r2SCAN on HSE06 geometries predicts that a Mo atom occupying an Al lattice site (MoAl) in AlN (charge +2, spin 1/2, about Cs symmetry, nucleus: N with 1 Mo at 1.95 Å and 3 Al at 1.96 Å, 1.95 Å from the atom with the most spin) (remark: in a test radical the isotropic part was over 25% off the all-electron value) has an a_iso(¹⁴N) of 0.73 MHz and an axial part b of the ¹⁴N hyperfine interaction (A∥ = a_iso + 2b) of 3.20 MHz.